Simulation summary

## a single W adatom on bare Ge(100), with buckled dimers (p(2×2)), including any reaction with the surface
HSE06+D3(BJ)//r2SCAN+rVV10 results
remark: the same calculation in r2SCAN+rVV10 missed its lab check; it reacts with the surface, and a lower structure may well be missing
binding energy against the free atom (positive if bound): 5.20 eV

## single Al adatom on monolayer h-BN, unreacted on the surface
HSE06+D3(BJ)//r2SCAN+rVV10 results
remark: the same calculation in r2SCAN+rVV10 missed its lab check
binding energy against the free atom (positive if bound): 0.43 eV

## lone ruthenium adatom on monolayer MoS2, unreacted on the surface
HSE06+D3(BJ)//r2SCAN+rVV10 results
remark: the same calculation in r2SCAN+rVV10 missed its lab check
binding energy against the free atom (positive if bound): 2.71 eV

## lone Ir ad-atom directly on InP(110), with no layer in between, including reactive configurations with the surface
r2SCAN+rVV10 results
remark: this method missed its lab check; an atom lies within the surface; it reacts with the surface, and a lower structure may well be missing
binding energy against the free atom (positive if bound): 5.19 eV

## atomic Al on a single PtSe2 sheet (1T polytype, isolated adatom), unreacted on the surface
r2SCAN+rVV10 results
remark: this method missed its lab check
binding energy against the free atom (positive if bound): 2.02 eV

## single Rh adatom on bare wurtzite ZnO(10-10), unreacted on the surface
r2SCAN+rVV10 results
remark: this method missed its lab check
binding energy against the free atom (positive if bound): 2.34 eV

## Rh/β-Si3N4(0001) (single adatom, clean surface), unreacted on the surface
HSE06+D3(BJ)//r2SCAN+rVV10 results
remark: the same calculation in r2SCAN+rVV10 missed its lab check; the surface is metastable, as it has a lower form
binding energy against the free atom (positive if bound): 4.61 eV

## isolated Rh atom on H–Si(110) with one H bonded to every outermost Si atom, including reactive configurations with the surface
r2SCAN+rVV10 results
remark: this method missed its lab check; it reacts with the surface, and a lower structure may well be missing
binding energy against the free atom (positive if bound): 4.22 eV

## a single Ta adatom on Ru(0001), unreacted with the surface
GGA-PBEsol results
remark: the same calculation in r2SCAN+rVV10 missed its lab check
binding energy against the free atom (positive if bound): 8.62 eV

## lone Rh ad-atom directly on NiAl(110), with no layer in between, unreacted on the surface
RPBE results
remark: the same calculation in r2SCAN+rVV10 missed its lab check
binding energy against the free atom (positive if bound): 4.10 eV

## Mo/β-Mo2N(001) (single adatom, clean surface), unreacted on the surface
r2SCAN+rVV10 results
remark: this method missed its lab check; the slab's magnetism may be an artefact
binding energy against the free atom (positive if bound): 3.61 eV

## lone Mo ad-atom directly on ZrN(100), with no layer in between, unreacted on the surface
GGA-PBEsol results
remark: the same calculation in r2SCAN+rVV10 missed its lab check
binding energy against the free atom (positive if bound): 3.62 eV

## gold adatom on tungsten (110), unreacted on the surface
RPBE results
remark: the same calculation in r2SCAN+rVV10 missed its lab check
binding energy against the free atom (positive if bound): 3.18 eV

## a single Al adatom on Cu(111), unreacted with the surface
GGA-PBEsol results
remark: the same calculation in r2SCAN+rVV10 missed its lab check
binding energy against the free atom (positive if bound): 3.39 eV

## single W adatom on chlorinated monoclinic HfO2(-111), with 2.3 terminal Cl and 6.9 bridging Cl per nm², including reactive configurations with the surface
r2SCAN+rVV10 results
remark: this method missed its lab check; may include a change of the surface itself; it reacts with the surface, and a lower structure may well be missing
binding energy against the free atom (positive if bound): 3.47 eV

## lone Cu ad-atom directly on TiC(100), with no layer in between, unreacted on the surface
r2SCAN+rVV10 results
remark: this method missed its lab check
binding energy against the free atom (positive if bound): 2.62 eV